Relaxed structures from a DFT study of SiH2CH3 adsorbed on Si-terminated CoSi2(111) precovered with 1.3 iPr-amd per nm²

They can include metastable forms and reference structures, such as a clean host or a free molecule. Learned potentials proposed many of the starting structures, and made any amorphous part.

A slab (C17Co48H39N4Si97), relaxed in rev-vdW-DF2 with the first 72 atoms held:
205
Lattice="13.1029 0 0 -6.5515 11.3475 0 0 0 27.5" pbc="T T F"
Si 4.368 0 6
Si 10.919 0 6
Si 1.092 1.891 6
Si 7.643 1.891 6
Si -2.184 3.783 6
Si 4.368 3.783 6
Si 1.092 5.674 6
Si 7.643 5.674 6
Si -2.184 7.565 6
Si 4.368 7.565 6
Si -5.46 9.456 6
Si 1.092 9.456 6
Co 2.184 0 6.772
Co 8.735 0 6.772
Co -1.092 1.891 6.772
Co 5.46 1.891 6.772
Co 2.184 3.783 6.772
Co 8.735 3.783 6.772
Co -1.092 5.674 6.772
Co 5.459 5.674 6.772
Co -4.368 7.565 6.772
Co 2.184 7.565 6.772
Co -1.092 9.456 6.772
Co 5.459 9.456 6.772
Si 0 0 7.544
Si 6.551 0 7.544
Si 3.276 1.891 7.544
Si 9.827 1.891 7.544
Si 0 3.783 7.544
Si 6.551 3.783 7.544
Si -3.276 5.674 7.544
Si 3.276 5.674 7.544
Si 0 7.565 7.544
Si 6.551 7.565 7.544
Si -3.276 9.456 7.544
Si 3.276 9.456 7.544
Si 2.184 0 9.088
Si 8.735 0 9.088
Si -1.092 1.891 9.088
Si 5.46 1.891 9.088
Si 2.184 3.783 9.088
Si 8.735 3.783 9.088
Si -1.092 5.674 9.088
Si 5.459 5.674 9.088
Si -4.368 7.565 9.088
Si 2.184 7.565 9.088
Si -1.092 9.456 9.088
Si 5.459 9.456 9.088
Co 0 0 9.861
Co 6.551 0 9.861
Co 3.276 1.891 9.861
Co 9.827 1.891 9.861
Co 0 3.783 9.861
Co 6.551 3.783 9.861
Co -3.276 5.674 9.861
Co 3.276 5.674 9.861
Co 0 7.565 9.861
Co 6.551 7.565 9.861
Co -3.276 9.456 9.861
Co 3.276 9.456 9.861
Si 4.368 0 10.633
Si 10.919 0 10.633
Si 1.092 1.891 10.633
Si 7.643 1.891 10.633
Si -2.184 3.783 10.633
Si 4.368 3.783 10.633
Si 1.092 5.674 10.633
Si 7.643 5.674 10.633
Si -2.184 7.565 10.633
Si 4.368 7.565 10.633
Si -5.46 9.456 10.633
Si 1.092 9.456 10.633
Si 6.544 0.01 12.177
Si 3.284 1.892 12.18
Si 9.823 1.89 12.19
Si 0.005 3.782 12.178
Si 6.544 3.78 12.181
Si -3.27 5.671 12.179
Si 3.282 5.68 12.19
Si 0.002 7.56 12.18
Si 6.545 7.579 12.177
Si -3.281 9.463 12.191
Si 3.279 9.463 12.182
Si 6.547 11.343 12.181
Co 1.099 1.886 12.915
Co 7.628 1.895 12.949
Co -2.171 3.784 12.94
Co 1.09 5.668 12.943
Co 7.638 5.682 12.909
Co -2.177 7.554 12.941
Co 1.089 9.463 12.914
Co 4.368 11.343 12.949
Co 4.371 0.019 12.967
Co 4.373 3.78 12.952
Co 4.373 7.586 12.955
Co 7.625 9.466 12.972
Si 2.187 0.002 13.723
Si 8.725 0.003 13.707
Si -1.086 1.882 13.708
Si 2.191 3.777 13.716
Si 8.74 3.786 13.679
Si 5.462 5.687 13.703
Si -4.37 7.572 13.677
Si 2.181 7.564 13.693
Si -1.098 9.46 13.678
Si 5.46 1.899 13.781
Si -1.086 5.666 13.751
Si 5.451 9.466 13.785
Si 1.094 1.888 15.186
Si -2.145 3.766 15.245
Si 7.656 5.682 15.189
Si -2.163 7.522 15.246
Si 1.076 9.444 15.198
Si 4.381 0.025 15.284
Si 10.904 0.005 15.252
Si 7.626 1.893 15.261
Si 4.37 3.788 15.257
Si 1.084 5.632 15.252
Si 4.368 7.587 15.267
Si 7.609 9.461 15.289
Co 12.029 1.853 16.025
Co 2.203 3.749 16.037
Co 8.774 3.781 15.974
Co 5.476 5.702 16.009
Co 2.161 7.528 15.993
Co 8.743 7.548 15.961
Co -1.088 9.431 15.961
Co -4.362 11.346 16.046
Co 2.151 11.345 16.016
Co 5.474 1.929 16.165
Co -1.071 5.631 16.169
Co 5.405 9.48 16.173
Si 6.635 3.873 16.581
Si 9.793 5.675 16.635
Si 0.007 7.584 16.649
Si -3.271 9.436 16.62
Si 3.15 9.427 16.6
Si 9.822 1.89 16.652
Si 0.041 3.702 16.675
Si 3.287 5.672 16.659
Si 6.552 7.572 16.714
Si 0.001 11.335 16.721
Si 0.072 0.045 16.756
Si 3.205 1.864 16.761
N 4.59 1.846 18.058
N 5.907 10.217 18.076
H 4.705 3.908 18.218
H 4.11 11.229 18.181
Si -1.147 5.49 18.522
N 6.828 8.097 18.51
N -0.639 11.305 18.505
H 7.302 6.122 18.745
C 4.864 0.678 18.816
H 0.805 9.882 18.766
C 4.69 3.08 18.947
C 6.719 9.357 18.853
C 4.817 10.849 18.937
H -1.961 4.311 19.018
H 6.859 2.802 19.079
H 1.261 6.036 19.14
H -1.884 6.671 19.085
H -0.651 1.381 19.246
H -1.499 8.79 19.194
H 3.857 8.896 19.174
H 2.549 3.149 19.347
C 7.258 6.995 19.423
H -3.738 7.546 19.401
C 0.028 10.327 19.415
C 0.446 5.437 19.577
C 6.007 3.082 19.718
H 0.803 4.404 19.679
C 11.763 0.715 19.787
H 2.993 0.869 19.823
C 4.096 9.792 19.768
C 3.929 0.316 19.929
C 3.497 3.351 19.866
H 5.184 6.544 19.924
H -2.846 10.593 19.87
H -5.613 11.021 19.94
H 10.85 1.304 19.975
C -0.813 9.175 19.959
C -5.677 9.935 20.043
H 7.96 0.514 20.13
H 6.197 4.091 20.105
H 3.498 4.424 20.118
C 8.628 7.109 20.087
H -4.664 9.53 20.099
H 3.152 10.215 20.134
H -0.132 8.352 20.223
H 8.979 6.093 20.322
C 6.136 6.754 20.435
C 0.726 11.1 20.536
H 5.975 2.397 20.579
H 0.218 5.822 20.584
H 4.681 9.485 20.648
H 12.189 0.446 20.764
H 3.534 2.79 20.811
H 4.354 0.519 20.926
H -1.376 9.442 20.865
H 8.606 7.679 21.027
H 6.918 9.701 20.993
H 6.396 5.898 21.074
H 5.998 7.624 21.093
H 6.551 0.248 21.196
H 1.302 10.396 21.155

A slab (C17Co48H39N4Si97), relaxed in rev-vdW-DF2 with the first 72 atoms held:
205
Lattice="13.1029 0 0 -6.5515 11.3475 0 0 0 27.5" pbc="T T F"
Si 4.368 0 6
Si 10.919 0 6
Si 1.092 1.891 6
Si 7.643 1.891 6
Si -2.184 3.783 6
Si 4.368 3.783 6
Si 1.092 5.674 6
Si 7.643 5.674 6
Si -2.184 7.565 6
Si 4.368 7.565 6
Si -5.46 9.456 6
Si 1.092 9.456 6
Co 2.184 0 6.772
Co 8.735 0 6.772
Co -1.092 1.891 6.772
Co 5.46 1.891 6.772
Co 2.184 3.783 6.772
Co 8.735 3.783 6.772
Co -1.092 5.674 6.772
Co 5.459 5.674 6.772
Co -4.368 7.565 6.772
Co 2.184 7.565 6.772
Co -1.092 9.456 6.772
Co 5.459 9.456 6.772
Si 0 0 7.544
Si 6.551 0 7.544
Si 3.276 1.891 7.544
Si 9.827 1.891 7.544
Si 0 3.783 7.544
Si 6.551 3.783 7.544
Si -3.276 5.674 7.544
Si 3.276 5.674 7.544
Si 0 7.565 7.544
Si 6.551 7.565 7.544
Si -3.276 9.456 7.544
Si 3.276 9.456 7.544
Si 2.184 0 9.088
Si 8.735 0 9.088
Si -1.092 1.891 9.088
Si 5.46 1.891 9.088
Si 2.184 3.783 9.088
Si 8.735 3.783 9.088
Si -1.092 5.674 9.088
Si 5.459 5.674 9.088
Si -4.368 7.565 9.088
Si 2.184 7.565 9.088
Si -1.092 9.456 9.088
Si 5.459 9.456 9.088
Co 0 0 9.861
Co 6.551 0 9.861
Co 3.276 1.891 9.861
Co 9.827 1.891 9.861
Co 0 3.783 9.861
Co 6.551 3.783 9.861
Co -3.276 5.674 9.861
Co 3.276 5.674 9.861
Co 0 7.565 9.861
Co 6.551 7.565 9.861
Co -3.276 9.456 9.861
Co 3.276 9.456 9.861
Si 4.368 0 10.633
Si 10.919 0 10.633
Si 1.092 1.891 10.633
Si 7.643 1.891 10.633
Si -2.184 3.783 10.633
Si 4.368 3.783 10.633
Si 1.092 5.674 10.633
Si 7.643 5.674 10.633
Si -2.184 7.565 10.633
Si 4.368 7.565 10.633
Si -5.46 9.456 10.633
Si 1.092 9.456 10.633
Si 0.007 0.006 12.177
Si 6.556 0.002 12.19
Si 3.275 1.896 12.174
Si 9.828 1.9 12.183
Si -0.004 3.791 12.193
Si 6.569 3.785 12.181
Si 3.269 5.688 12.179
Si 9.822 5.667 12.18
Si 0.004 7.57 12.184
Si 6.559 7.564 12.192
Si 3.271 9.449 12.177
Si -3.269 9.463 12.177
Co 4.356 0.012 12.945
Co 10.915 0 12.909
Co 1.103 1.89 12.948
Co 7.66 1.898 12.947
Co 4.373 3.795 12.9
Co 1.091 5.694 12.949
Co -2.187 7.561 12.911
Co -5.439 9.476 12.946
Co 10.902 3.785 12.96
Co 7.654 5.659 12.979
Co 4.356 7.564 12.963
Co 1.099 9.447 12.952
Si -1.088 1.894 13.69
Si 5.467 1.905 13.684
Si 2.19 3.799 13.691
Si -1.101 5.674 13.714
Si 5.467 5.682 13.712
Si -4.365 7.563 13.697
Si -1.097 9.461 13.686
Si 5.465 9.458 13.662
Si 2.189 11.339 13.714
Si 2.191 0.017 13.769
Si 8.737 3.773 13.796
Si 2.181 7.567 13.785
Si 7.651 1.873 15.248
Si 4.377 3.804 15.161
Si -2.191 7.568 15.197
Si -5.423 9.484 15.249
Si 4.377 11.341 15.192
Si 4.354 0.045 15.258
Si 1.131 1.917 15.258
Si 10.892 3.784 15.285
Si 7.673 5.636 15.305
Si 1.081 5.689 15.257
Si 4.339 7.568 15.278
Si 1.097 9.44 15.264
Co 5.485 9.47 15.932
Co -1.056 1.892 15.982
Co 5.481 1.929 15.978
Co 2.208 3.832 15.99
Co -1.123 5.675 16.028
Co 5.462 5.688 16.029
Co -4.343 7.564 15.993
Co -1.116 9.485 15.976
Co 2.201 11.316 16.035
Co 2.198 0.05 16.22
Co 8.74 3.713 16.195
Co 2.149 7.568 16.18
Si 9.921 1.794 16.621
Si 0.013 3.784 16.649
Si -0.111 7.599 16.604
Si 6.575 7.576 16.62
Si -3.265 9.437 16.63
Si -0.011 11.344 16.642
Si 6.51 11.341 16.628
Si 3.354 2.014 16.706
Si 6.464 3.82 16.718
Si 3.343 5.628 16.742
Si 3.31 9.462 16.729
Si -3.267 5.666 16.806
N 7.779 3.723 18.079
N 2.694 6.824 18.065
H 7.708 1.661 18.151
H 0.836 5.936 18.271
Si 2.26 0.575 18.409
H 3.23 1.924 18.439
N 3.757 8.883 18.485
N 9.265 5.468 18.638
H -2.096 7.707 18.706
H 4.367 10.819 18.727
C 3.615 7.619 18.797
C 7.688 2.453 18.919
C 8.159 4.806 18.894
C 1.601 6.289 18.983
H 6.446 9.295 18.999
H 1.113 1.305 19.066
H 5.512 2.577 19.136
H 9.849 2.386 19.238
H -1.213 5.28 19.201
H 0.775 8.301 19.183
H 2.572 4.351 19.281
H -3.709 8.146 19.308
C 4.38 9.917 19.367
H -2.415 10.62 19.447
C -2.8 7.576 19.543
C 6.391 2.25 19.711
C 8.913 2.261 19.805
H 6.26 4.858 19.844
C 1.966 5.075 19.847
H 4.341 5.882 19.794
C -3.132 6.117 19.78
H 5.446 7.268 19.813
C 1.015 7.429 19.813
C 5.834 9.716 19.811
C -3.376 11.023 19.801
H 6.268 1.168 19.883
C 4.397 6.968 19.896
H 1.032 4.558 20.119
C 7.287 5.16 20.067
C -1.893 5.262 20.066
H 6.245 10.707 20.059
H 8.894 1.237 20.2
H 7.308 6.245 20.237
H -3.986 10.185 20.173
H 2.428 10.354 20.23
H -2.168 4.217 20.261
H 0.09 7.097 20.3
H -2.338 7.999 20.448
H 3.356 0.368 20.638
H 1.708 7.75 20.607
C 3.46 10.172 20.562
H 6.397 2.742 20.694
H 8.925 2.946 20.668
H 9.313 6.055 20.659
H 5.924 9.087 20.709
H 2.479 5.343 20.782
H 4.037 7.25 20.899
H 7.593 4.662 21.002
H -1.371 5.656 20.951
H 3.818 11.056 21.11
H 3.459 9.325 21.265

A slab (C17Co48H39N4Si97), relaxed in rev-vdW-DF2 with the first 72 atoms held:
205
Lattice="13.1029 0 0 -6.5515 11.3475 0 0 0 27.5" pbc="T T F"
Si 4.368 0 6
Si 10.919 0 6
Si 1.092 1.891 6
Si 7.643 1.891 6
Si -2.184 3.783 6
Si 4.368 3.783 6
Si 1.092 5.674 6
Si 7.643 5.674 6
Si -2.184 7.565 6
Si 4.368 7.565 6
Si -5.46 9.456 6
Si 1.092 9.456 6
Co 2.184 0 6.772
Co 8.735 0 6.772
Co -1.092 1.891 6.772
Co 5.46 1.891 6.772
Co 2.184 3.783 6.772
Co 8.735 3.783 6.772
Co -1.092 5.674 6.772
Co 5.459 5.674 6.772
Co -4.368 7.565 6.772
Co 2.184 7.565 6.772
Co -1.092 9.456 6.772
Co 5.459 9.456 6.772
Si 0 0 7.544
Si 6.551 0 7.544
Si 3.276 1.891 7.544
Si 9.827 1.891 7.544
Si 0 3.783 7.544
Si 6.551 3.783 7.544
Si -3.276 5.674 7.544
Si 3.276 5.674 7.544
Si 0 7.565 7.544
Si 6.551 7.565 7.544
Si -3.276 9.456 7.544
Si 3.276 9.456 7.544
Si 2.184 0 9.088
Si 8.735 0 9.088
Si -1.092 1.891 9.088
Si 5.46 1.891 9.088
Si 2.184 3.783 9.088
Si 8.735 3.783 9.088
Si -1.092 5.674 9.088
Si 5.459 5.674 9.088
Si -4.368 7.565 9.088
Si 2.184 7.565 9.088
Si -1.092 9.456 9.088
Si 5.459 9.456 9.088
Co 0 0 9.861
Co 6.551 0 9.861
Co 3.276 1.891 9.861
Co 9.827 1.891 9.861
Co 0 3.783 9.861
Co 6.551 3.783 9.861
Co -3.276 5.674 9.861
Co 3.276 5.674 9.861
Co 0 7.565 9.861
Co 6.551 7.565 9.861
Co -3.276 9.456 9.861
Co 3.276 9.456 9.861
Si 4.368 0 10.633
Si 10.919 0 10.633
Si 1.092 1.891 10.633
Si 7.643 1.891 10.633
Si -2.184 3.783 10.633
Si 4.368 3.783 10.633
Si 1.092 5.674 10.633
Si 7.643 5.674 10.633
Si -2.184 7.565 10.633
Si 4.368 7.565 10.633
Si -5.46 9.456 10.633
Si 1.092 9.456 10.633
Si -0.001 0.008 12.167
Si 3.242 1.892 12.183
Si 9.815 1.899 12.176
Si 0.007 3.808 12.183
Si 6.548 3.783 12.175
Si 9.835 5.646 12.181
Si 3.283 5.666 12.178
Si 0.004 7.566 12.173
Si 6.526 7.567 12.184
Si -3.275 9.47 12.176
Si 3.297 9.483 12.183
Si 0.012 11.333 12.182
Co 4.374 0.021 12.938
Co 7.626 1.895 12.94
Co 4.368 3.765 12.941
Co 7.645 5.676 12.917
Co -2.192 7.557 12.903
Co -5.463 9.462 12.926
Co 10.939 0.045 12.963
Co 1.047 1.902 12.972
Co -2.167 3.752 12.972
Co 1.11 5.706 12.968
Co 4.333 7.57 12.967
Co 1.119 9.432 12.958
Si 2.176 0.004 13.678
Si 8.738 0.009 13.678
Si 2.187 3.788 13.684
Si 8.729 3.784 13.704
Si -1.092 5.677 13.688
Si 5.455 5.67 13.681
Si 8.729 7.566 13.687
Si -1.095 9.452 13.652
Si 5.46 9.467 13.673
Si -1.093 1.9 13.828
Si 5.455 1.886 13.75
Si 2.196 7.562 13.811
Si 7.607 1.894 15.234
Si 7.647 5.676 15.213
Si -2.224 7.551 15.188
Si -5.446 9.441 15.24
Si -2.18 11.346 15.244
Si 10.974 0.051 15.278
Si 1.044 1.869 15.288
Si 4.389 3.745 15.257
Si 10.917 3.757 15.281
Si 1.141 5.727 15.28
Si 4.33 7.539 15.298
Si 1.127 9.4 15.253
Co -1.086 9.436 15.925
Co 5.471 9.44 15.945
Co 2.197 3.777 15.965
Co 8.732 3.777 16.012
Co -1.1 5.658 15.981
Co 5.451 5.654 15.962
Co 8.733 7.552 16.003
Co -4.363 11.342 15.957
Co 2.196 11.339 15.959
Co 5.466 1.867 16.189
Co -1.09 1.896 16.413
Co 2.171 7.575 16.371
Si 3.224 1.891 16.636
Si 9.716 1.872 16.637
Si 0.076 3.865 16.578
Si -0.126 7.546 16.593
Si 6.549 7.536 16.638
Si -3.256 9.445 16.635
Si 3.355 9.534 16.593
Si 0.044 11.267 16.615
Si 6.57 3.833 16.653
Si 9.817 5.687 16.684
Si 3.304 5.626 16.782
Si 6.577 11.273 16.755
H -2.035 3.771 18.242
H 1.067 9.445 18.157
H -0.08 11.251 18.293
Si 5.602 1.341 18.363
N 2.07 7.692 18.419
H 7.56 9.522 18.375
N -1.014 2.006 18.451
H 4.521 4.133 18.51
N 3.248 5.716 18.601
N -6.496 11.312 18.567
C 1.365 8.856 19.036
H 4.485 0.63 19.08
C -1.659 3.189 19.099
C -0.439 1.059 19.187
H 0.193 4.343 19.244
C 2.619 6.76 19.187
C 7.21 10.128 19.231
C 4.026 4.687 19.332
H 5.361 8.995 19.264
H 3.201 10.009 19.319
H 9.599 2.076 19.383
H 7.272 2.948 19.378
H 2.397 3.259 19.363
H -0.388 7.577 19.408
H 5.702 6.035 19.555
H -0.691 9.315 19.56
H -4.004 11.155 19.55
C 6.683 2.091 19.731
C -0.715 4.148 19.837
C 0.046 8.523 19.768
C 10.189 2.842 19.908
C 2.261 9.796 19.852
H 9.561 3.743 19.989
H -1.234 5.113 19.959
C 6.182 9.249 19.951
H 1.734 10.755 19.973
H 7.379 1.332 20.116
C 3.157 3.65 20.057
H -4.052 9.483 20.142
C -4.636 10.413 20.059
C 5.167 5.287 20.161
H 6.67 8.311 20.26
H 3.784 2.804 20.381
H 5.885 4.504 20.432
H 6.048 2.406 20.572
C -0.245 1.186 20.677
C 2.573 6.848 20.693
H -0.409 3.798 20.832
H 0.761 1.589 20.875
H 10.389 2.481 20.927
H 0.16 8.462 20.861
H 2.5 9.418 20.855
H 5.757 9.717 20.852
H 2.648 4.035 20.952
H 1.646 7.311 21.032
H -0.974 1.851 21.136
H 4.83 5.758 21.092
H 3.413 7.454 21.061
H -4.85 10.763 21.078
H 12.788 0.213 21.168
H 2.644 5.862 21.152

A slab (C17Co48H39N4Si97), relaxed in rev-vdW-DF2 with the first 72 atoms held:
205
Lattice="13.1029 0 0 -6.5515 11.3475 0 0 0 27.5" pbc="T T F"
Si 4.368 0 6
Si 10.919 0 6
Si 1.092 1.891 6
Si 7.643 1.891 6
Si -2.184 3.783 6
Si 4.368 3.783 6
Si 1.092 5.674 6
Si 7.643 5.674 6
Si -2.184 7.565 6
Si 4.368 7.565 6
Si -5.46 9.456 6
Si 1.092 9.456 6
Co 2.184 0 6.772
Co 8.735 0 6.772
Co -1.092 1.891 6.772
Co 5.46 1.891 6.772
Co 2.184 3.783 6.772
Co 8.735 3.783 6.772
Co -1.092 5.674 6.772
Co 5.459 5.674 6.772
Co -4.368 7.565 6.772
Co 2.184 7.565 6.772
Co -1.092 9.456 6.772
Co 5.459 9.456 6.772
Si 0 0 7.544
Si 6.551 0 7.544
Si 3.276 1.891 7.544
Si 9.827 1.891 7.544
Si 0 3.783 7.544
Si 6.551 3.783 7.544
Si -3.276 5.674 7.544
Si 3.276 5.674 7.544
Si 0 7.565 7.544
Si 6.551 7.565 7.544
Si -3.276 9.456 7.544
Si 3.276 9.456 7.544
Si 2.184 0 9.088
Si 8.735 0 9.088
Si -1.092 1.891 9.088
Si 5.46 1.891 9.088
Si 2.184 3.783 9.088
Si 8.735 3.783 9.088
Si -1.092 5.674 9.088
Si 5.459 5.674 9.088
Si -4.368 7.565 9.088
Si 2.184 7.565 9.088
Si -1.092 9.456 9.088
Si 5.459 9.456 9.088
Co 0 0 9.861
Co 6.551 0 9.861
Co 3.276 1.891 9.861
Co 9.827 1.891 9.861
Co 0 3.783 9.861
Co 6.551 3.783 9.861
Co -3.276 5.674 9.861
Co 3.276 5.674 9.861
Co 0 7.565 9.861
Co 6.551 7.565 9.861
Co -3.276 9.456 9.861
Co 3.276 9.456 9.861
Si 4.368 0 10.633
Si 10.919 0 10.633
Si 1.092 1.891 10.633
Si 7.643 1.891 10.633
Si -2.184 3.783 10.633
Si 4.368 3.783 10.633
Si 1.092 5.674 10.633
Si 7.643 5.674 10.633
Si -2.184 7.565 10.633
Si 4.368 7.565 10.633
Si -5.46 9.456 10.633
Si 1.092 9.456 10.633
Si 6.549 0.018 12.191
Si 3.262 1.885 12.179
Si 9.821 1.89 12.183
Si -0.013 3.758 12.187
Si 6.556 3.79 12.183
Si 3.282 5.688 12.177
Si 9.829 5.662 12.178
Si 0.012 7.579 12.178
Si 6.567 7.57 12.189
Si -3.273 9.464 12.182
Si 3.279 9.464 12.166
Si 6.551 11.341 12.184
Co 10.919 0.005 12.941
Co 4.363 3.786 12.914
Co 1.093 5.671 12.909
Co -2.178 7.566 12.917
Co 4.377 7.58 12.943
Co 1.102 9.474 12.948
Co 4.356 0.003 12.954
Co 1.084 1.865 12.974
Co 7.643 1.914 12.954
Co 10.9 3.764 12.971
Co 7.653 5.667 12.954
Co -5.442 9.464 12.951
Si 8.737 0.022 13.717
Si 5.448 1.899 13.701
Si 12.006 1.886 13.745
Si 2.175 3.775 13.662
Si -1.092 5.665 13.65
Si 5.462 5.681 13.684
Si -4.354 7.56 13.706
Si 2.186 7.569 13.684
Si -1.085 9.464 13.689
Si 5.473 9.469 13.71
Si 8.731 3.787 13.788
Si -4.365 11.341 13.784
Si 4.343 3.81 15.201
Si 1.107 5.683 15.207
Si -2.145 7.561 15.206
Si 4.354 11.335 15.236
Si 4.357 0.004 15.267
Si 1.092 1.85 15.291
Si 7.633 1.913 15.26
Si 10.886 3.77 15.289
Si 7.652 5.674 15.265
Si 4.375 7.617 15.257
Si -5.444 9.446 15.254
Si 1.143 9.494 15.264
Co 2.183 3.781 15.94
Co -1.076 5.678 15.919
Co 8.74 0.071 16.027
Co 5.42 1.91 16.006
Co 5.447 5.715 15.981
Co -4.331 7.541 16.017
Co 2.192 7.569 15.975
Co -1.043 9.469 15.989
Co 5.504 9.491 16.015
Co 11.999 1.886 16.078
Co 8.696 3.8 16.178
Co -4.348 11.3 16.169
Si 0.012 3.8 16.607
Si 6.434 3.818 16.567
Si 3.263 5.667 16.617
Si 0.012 7.556 16.61
Si -3.182 9.372 16.582
Si 6.546 0.03 16.664
Si 3.273 1.899 16.709
Si -3.241 5.686 16.711
Si 6.57 7.575 16.66
Si 3.293 9.486 16.697
Si 13.043 0.026 16.768
Si 9.871 1.868 16.796
N 1.333 0.024 18.068
N 9.185 3.111 18.087
H 7.307 2.249 18.238
H -5.097 9.31 18.215
N 2.65 1.925 18.494
N -2.84 5.162 18.486
H 4.074 3.376 18.717
H -2.245 7.107 18.683
C 1.617 1.188 18.826
C 10.081 3.913 18.839
C 8.031 2.645 18.97
H 7.259 4.697 19.017
H -0.184 5.552 19.001
Si 2.954 9.271 19.004
C -5.123 10.131 18.951
H -2.952 10.391 19.102
H 1.837 4.479 19.216
C -2.231 6.223 19.347
H 4.561 7.377 19.331
H 1.491 9.425 19.316
H 5.835 10.034 19.346
C 3.331 2.907 19.389
H 8.954 0.733 19.457
H 2.877 6.866 19.567
C 7.401 3.836 19.69
C -3.814 10.124 19.734
H 3.66 10.406 19.699
C -0.776 6.033 19.792
C 3.595 7.671 19.77
H -0.222 0.959 19.886
C 8.314 1.489 19.927
H 10.825 2.205 19.874
H 0.45 2.6 19.895
C 6.785 9.836 19.859
H 4.769 1.393 20.015
C 0.702 1.536 19.96
C 10.767 3.289 20.016
C 2.497 4.042 19.978
H -0.34 7.03 19.966
H 6.414 3.546 20.075
H -1.324 3.687 20.117
H 6.803 8.76 20.098
H -3.642 9.115 20.131
H 7.355 0.996 20.157
H 8.926 6.739 20.182
H 3.195 4.827 20.305
C 4.091 2.131 20.467
H 8.009 4.16 20.55
C -3.159 6.508 20.528
H -3.848 10.815 20.591
H -0.683 5.464 20.729
H 6.811 10.385 20.812
H 1.159 1.355 20.948
H 8.76 1.802 20.882
H 1.909 3.74 20.856
H 3.715 7.781 20.86
H 10.232 3.486 20.96
H 3.403 1.608 21.148
H 4.683 2.833 21.074
H -2.771 7.369 21.091
H -3.208 5.657 21.224
